{"formula": "hexagonal LaAuSi", "sg": "#186", "xc": "rSCAN", "remark": "doubtful", "DOS near E_F (about ±0.2 eV) [states/eV per atom]": 0.442}
{"formula": "monoclinic Pb₂MgSnSe₄", "sg": "#10", "case": "+2.25% uniaxial strain along [010], other dimensions held", "xc": "DFT-r2SCAN", "E_strain [meV per atom]": 3.650, "uniaxial normal stress (compression negative) [GPa]": 1.900}